Computed values

Crystal & Symmetry & Method & Lattice constant a [Å] & Lattice constant c [Å] \\
\hline
LiMn6Ag2F18 & P321 & PBE+U & 9.260 & 4.757 \\